[PBEsol] NbFePd4 in Cmmm: ΔEf = -0.28 eV/atom
[rev-vdW-DF2] Sn3S2Te4 in P3m1: ΔEf = -0.17 eV/atom
[r2SCAN] KZn4As3 in P4/mmm: ΔEf = -0.39 eV/atom
[r2SCAN] LaNi2Al5 in Immm (remark: doubtful: it includes the strain energy of another functional's geometry): ΔEf = -0.64 eV/atom
[HSE06] K2CaPbBr6 in Fm-3m: ΔEf = -1.71 eV/atom
[AM05] Ga3BiTe2 in I4/mmm: ΔEf = -0.11 eV/atom
[PBEsol+D3(BJ)] Ba2CuCd4Al3 in P-4m2 (remark: doubtful: it includes the strain energy of another functional's geometry): ΔEf = -0.11 eV/atom
[MACE-MPA-0 (machine-learned potential)] Y2RePt3Si4 in P-4m2: ΔEf = -0.99 eV/atom
[rVV10] B3N2As in R32: ΔEf = -0.51 eV/atom
[r2SCAN+rVV10] Ti2SnS4Te2 in Cm: ΔEf = -0.97 eV/atom
[r2SCAN] Cu3Co5 in Pmm2 (remark: doubtful: it includes the strain energy of another functional's geometry): ΔEf = 0.12 eV/atom
[HSE06] Sc5Ag4Cd in P4/mmm: ΔEf = -0.30 eV/atom
[SevenNet-l3i5 (machine-learned potential)] C24H12Br6 in P-1 (remark: doubtful: it includes the strain energy of another functional's geometry): ΔEf = 0.04 eV/atom
[r2SCAN] ordered Cr3Sn0.5Si0.5 in P-3: ΔEf = 0.18 eV/atom
[PET-MAD-S 1.6 (machine-learned potential)] Pd4Zn3Ag2 in Immm: ΔEf = -0.35 eV/atom
[PBEsol] RbLiSnF6 in P312: ΔEf = -2.76 eV/atom